Simulation summary

Crystal  Symmetry  Case  Functional  Remark  Result
orthorhombic NbTiO$_{4}$ (100) surface  Cmmm  film thickness 10.0 Å  PBEsol  -  density of electronic states g(E) within roughly 0.2 eV on either side of the Fermi level 0.451 states/eV per atom
CuAu-type NaBi (110) surface  -  film thickness 12.2 Å  PBEsol  -  density of electronic states g(E) within roughly 0.2 eV on either side of the Fermi level 0.604 states/eV per atom
Bi  -  (11$\bar{2}$0)-oriented slab, around 14 Å in thickness  PBEsol  -  density of electronic states g(E) within roughly 0.2 eV on either side of the Fermi level 0.279 states/eV per atom
orthorhombic HfTiN (100) surface  Cmmm  film thickness 13.9 Å  LDA  -  density of electronic states g(E) within roughly 0.2 eV on either side of the Fermi level 0.602 states/eV per atom
CoSi$_{2}$  -  (111)-oriented slab, around 9 Å in thickness  PBEsol  -  density of electronic states g(E) within roughly 0.2 eV on either side of the Fermi level 0.693 states/eV per atom
alpha′-FeCo (110) surface  -  film thickness 7.9 Å  PBEsol  -  density of electronic states g(E) within roughly 0.2 eV on either side of the Fermi level 0.674 states/eV per atom; electron spin polarization in an energy window around E$_{F}$ -56.79 %; highest spin moment of any atom 2.837 μB
FeMoAs2  Pmn21  (100) surface, 6.7 Å film  PBE  -  density of electronic states g(E) within roughly 0.2 eV on either side of the Fermi level 0.821 states/eV per atom; electron spin polarization in an energy window around E$_{F}$ -18.61 %; highest spin moment of any atom 2.316 μB
WZrSi$_{2}$  -  (010)-oriented slab, ≈10-Å-thick layer with the outermost Zr substituted by V, indices in the ordered crystal's lattice basis  r2SCAN  -  density of electronic states g(E) within roughly 0.2 eV on either side of the Fermi level 0.497 states/eV per atom; electron spin polarization in an energy window around E$_{F}$ 10.78 %; highest spin moment of any atom 2.400 μB
rhombohedral NiMn (10$\bar{1}$0) surface  R$\bar{3}$m  film thickness 7.7 Å  PBE  doubtful  density of electronic states g(E) within roughly 0.2 eV on either side of the Fermi level 1.860 states/eV per atom
SnSTe  P3m1  sheet, 1 layer  LDA  -  density of electronic states g(E) within roughly 0.2 eV on either side of the Fermi level 0.390 states/eV per atom
Mo2P2O  R-3m  (0001) surface, 6.2 Å film  PBE  -  density of electronic states g(E) within roughly 0.2 eV on either side of the Fermi level 0.947 states/eV per atom
rock-salt TiC  Fm-3m  (110) surface, 19.9 Å film  PBE  -  density of electronic states g(E) within roughly 0.2 eV on either side of the Fermi level 0.259 states/eV per atom
monoclinic TiPdSi$_{2}$ (010) surface  P2$_{1}$/m  film thickness 5.3 Å  PBEsol  -  density of electronic states g(E) within roughly 0.2 eV on either side of the Fermi level 0.654 states/eV per atom
HfZrN2  Pmmn  (100) surface, 9.4 Å film  PBE  -  density of electronic states g(E) within roughly 0.2 eV on either side of the Fermi level 0.518 states/eV per atom
Ru2CoAl3  Cmmm  -  r2SCAN  -  density of electronic states g(E) within roughly 0.2 eV on either side of the Fermi level 0.659 states/eV per atom
PtNiSi2  Pmn21  -  LDA  -  density of electronic states g(E) within roughly 0.2 eV on either side of the Fermi level 0.266 states/eV per atom